Simulation summary

We ran B2GP-PLYP-D3(BJ)//ωB97X-D3(BJ) on gaseous Mn2(CO)10 (name: dimanganese decacarbonyl) (remark: not checked against measurements; the double hybrid and the other functionals disagree; spin-contaminated) and found that its vertical EA is -1.42 eV, its adiabatic electron affinity (EA_a) is 0.62 eV and its vertical detachment energy of the anion is 1.40 eV.